Computed values

According to PBEsol, the band of the O-H stretch of hydrogen-bonded OH bonded to Hf and Si (the higher in wavenumber of 2 such; one mode per cell) at the reacting site after the step O-H* + HfCl4 → O-HfCl3* + HCl on α-quartz SiO2(10-10), vicinal silanol density 7.6 nm⁻² (1.3 nm² cell) (remark: not checked against measurements; the product may have lower forms) has an IR intensity per cell with the field normal to the surface of 160 km/mol.